Calculated properties

adsorbate-free Cu (111) facet, Cl atom (bonded to 3 Cu of the surface) of the adsorbed product of the step BCl3 → BCl2* + Cl*, coverage 1.14 per nm² by RPBE ΔSCF on r2SCAN+rVV10 geometries (remark: its lab check passed, but had no case like this; the product may have lower forms) -> Cl 2p3/2 BE (vs. EF, one-point calibration to experiment) 198.42 eV
α-quartz SiO2(10-10) with 7.6 vicinal silanols per nm², Cl atom (bonded to Hf; 4.6 Å above the adsorbate-free surface's top heavy atom) of intact adsorbed HfCl4, coverage 0.76 per nm² by PBEsol ΔSCF on r2SCAN+rVV10 geometries (remark: its lab check passed, but had no case like this) -> Cl 2p3/2 binding energy (referenced to the vacuum level of the adsorbate-free surface, calibrated to one measured line) 204.55 eV